| formula | space group | system | method | remark | result | experimental value |
|---|---|---|---|---|---|---|
| Ag3W | Fm-3m | - | vdW-DF-cx | - | bulk modulus K 169 GPa | - |
| hexagonal GdCl3 | P63/m | - | PBEsol | - | largest local magnetic moment (spin contribution) 6.941 μ_B | - |
| IrCuAl4 | R-3m | - | PBE | - | density of states N(E) averaged over approximately EF ± 0.2 eV 0.343 states/eV per atom; modulus of rigidity (Hill average) 43.82 GPa; modulus of elasticity (Hill average) 116.0 GPa; elastic stiffness c11 164.2 GPa; elastic stiffness c12 75.32 GPa; elastic stiffness c13 81.04 GPa | - |
| monoclinic Lu4S5O | C2 | - | r²SCAN | - | closest atom–atom distance 2.229 Å | - |
| rhombohedral NaNbO3(11-20) surface | R3c | film thickness 11.0 Å | HSE06@PBE | - | conduction band minimum below the vacuum level 3.25 eV | - |
| orthorhombic HfTiO4 | Pmma | substitutional Pd impurity at the Ti site, 1-in-4 replacement | r²SCAN | - | lattice constant a 3.914 Å; lattice constant b 3.908 Å; lattice parameter c 9.977 Å; mean dopant-site bond length (CN = 6) 2.008 Å; atomic volume change ΔΩ/Ω0 0.570 % | - |
| monoclinic Sn2S3Se | Cm | 2D slab, 3 monolayers | r2SCAN+D3(BJ) | doubtful | me* 0.38 m_e | - |
| tetragonal RuFe2Ni | P4/mmm | - | PBE | - | magnetization M 1.28 Bohr magnetons per atom | - |
| orthorhombic TaMo(100) surface | Cmmm | film thickness 8.1 Å | PET-OMat-S (machine-learned potential) | - | surface energy γ 3.03 J m-2 | - |
| trigonal BaSi2 | P-3m1 | - | PBE | - | density of states N(E) averaged over approximately EF ± 0.2 eV 0.329 states/eV per atom | - |
| TiCl3 | - | 2D slab | HSE06 | - | valence band maximum below the vacuum level 6.96 eV | - |
| monoclinic Ga3AlAs3Sb(010) surface | Cm | film thickness 10.2 Å | HSE06@PBE | - | theoretical minimum direct energy gap 1.510 eV | - |
| rhombohedral HgZnSeS | R3m | - | r2SCAN+D3(BJ) | - | bulk modulus K 62 GPa | - |
| monoclinic Hf2ZrS3Se3 | Cm | - | HSE06@PBE | - | theoretical energy band gap 1.27 eV | - |
| orthorhombic HfSn3O8 | Cmmm | neutral H interstitial defect, 24-site supercell, all Δμ = 0 relative to the elemental phases | LAK | doubtful: it includes the strain energy of another functional's geometry | energy of formation 1.69 eV | - |
| rh-In2O3(0001) surface | - | film thickness 9.7 Å | HSE06@PBE | - | conduction band minimum below the vacuum level 4.91 eV | In2O3 (Ia-3): electron affinity = 4.3 eV |